At the HSE06 level, an O vacancy near the interface of HfO2 on Ga-terminated GaAs(001) (1.1 Å into the amorphous HfO2 from interface 2, the lower cation-terminated (001) face of GaAs against HfO2, at a site bonded to 1 Ga + 2 Hf) (remark: one site in one model; a metastable level; this method missed its lab check; includes rebonding) shows a vertical CTL from q = +1 to q = 0 with respect to the GaAs VBM of 1.14 eV, a Franck-Condon shift in the final state of the +1 → 0 charge transition of 0.88 eV and a mass-weighted distortion ΔQ (+1/0) of 6.1 amu^½ Å.